Calculated properties

We ran RPBE ΔSCF on r²SCAN+rVV10 geometries on a surface Ti atom (bonded to 5 N, and to O of the adsorbate; 0.1 Å below the adsorbate-free surface's top heavy atom; one of 3 alike) beside intact adsorbed Si(OEt)4 on bare TiN(100) (coverage 0.86 per nm²) (remark: its lab check passed, but had no case like this; its calibration, in a metal, may not carry over) and found that its Ti 2p3/2 core-level binding energy relative to E_F (calibrated against one experimental peak) is 454.87 eV.